MACE-MPA-0 (machine-learned potential) predicts that Sr4PtAu3As4 (P63/mmc, hexagonal) has a compression modulus of 60 GPa.
r²SCAN predicts that Al6P2As3Sb (Cm, monoclinic) (remark: doubtful) has an electron effective mass m* of 0.32 m_0.
PET-MAD-S 1.6+D3(BJ) (machine-learned potential) gives ZrTiCl8 (P2, monoclinic) a V/N of 26.1 Å3/atom.
PBE predicts that NiPdPt2Co4O8 (C2/m) has a calculated Eg of 0.00 eV.
r2SCAN+D4 predicts that the (100) surface plane of SrCu2O3 (Pmmn, orthorhombic) (6.0 Å slab) (remark: doubtful) has an E_vac − EF of 3.95 eV.
PBEsol predicts that Sn substituting for Al in T2-MgAl2C2 (P-3m1) (1 in 12) has a unit cell dimension a of 3.410 Å, a lattice parameter c of 5.838 Å, an average distance from the dopant site to its 4 nearest neighbors of 2.209 Å and a volume change per atom of 3.216 %.
LDA predicts that the (100) surface plane of WPtNi (Imm2, orthorhombic) (5.4 Å slab) (remark: doubtful: it includes the strain energy of another functional's geometry) has a surface energy σ of 2.87 J m⁻².
PBE gives the (11-20) surface of InGa3As2Sb2 (P3m1) (4.3 Å film) a conduction band minimum below the vacuum level of 3.73 eV.
LDA predicts that a neutral Si vacancy (site 3 of 5) in SnCSi14 (P-42m) (32-atom cell) has a calculated highest occupied to lowest unoccupied eigenvalue gap of 0.000 eV.
rVV10 gives a sheet of ZrSnSe4 (P2/m, monoclinic) (1-layer slab) (remark: doubtful: it includes the strain energy of another functional's geometry) a formation energy of -0.63 eV per atom.
SevenNet-l3i5 (machine-learned potential) gives MgHf2O5 (Cmcm, orthorhombic) a formation energy of -3.33 eV per atom.
PBEsol gives MgCd2ZnS4 (P3m1) a single-crystal elastic constant C13 of 45.44 GPa, a single-crystal elastic constant C33 of 106.9 GPa, a single-crystal elastic constant C44 of 16.41 GPa, an isotropic Poisson ratio (VRH) of 0.361, an aggregate compressional wave velocity VP of 4.698 km/s and a polycrystalline transverse sound velocity of 2.193 km/s.